ClNZr, C_N in a sheet, substituted fraction x = 1/8 / HSEsol / computed widest band gap in the vicinity of the Fermi level 2.301 eV / computed E_gap (HOMO-LUMO) 0.000 eV
cation-ordered rocksalt Li3NbO4, P_O (next to 3 Li and 3 Nb), substituted fraction x = 1/16 / GW (G₀W₀@r2SCAN) / computed widest band gap in the vicinity of the Fermi level 2.101 eV / computed E_gap (HOMO-LUMO) 1.864 eV